DFT results

Task: estimate the rev-vdW-DF2 result for SiCl3OCH(CH3)2(ads) on the mixed Si–Ti termination of C54-TiSi2(131) (unit cell edges a < b < c).
Answer: zero-point energy change on adsorption 0 eV, net Bader charge on the adsorbate -0.12 e, work function change on adsorption (one adsorbate per 1.11 nm²) -0.82 eV and highest harmonic wavenumber of the adsorbate 3040 cm-1

Task: estimate the ωB97X-D3(BJ) result for gaseous AlCl(OH) (name: chloro(hydroxo)aluminium).
Answer: Al-Cl distance 2.103 Å, Al-O distance 1.698 Å and Cl-Al-O angle 117 degrees